Calculated properties

compound, system, theory, Pd–F distance (center to ligand) [angstrom], min. Pd-O distance (centre to ligand) [angstrom], longest Pd–O distance from the central atom to a ligand [angstrom], minimum F-Pd-O angle [deg], largest F–Pd–O bond angle [deg], bond angle ∠(O–Pd–O) [deg]
gaseous PdF(hfac)⁻, "doublet, anion of: fluoro(hexafluoroacetylacetonato)palladium", ωB97X-D3(BJ), 2.008, 2.125, 2.349, 106, 169, 85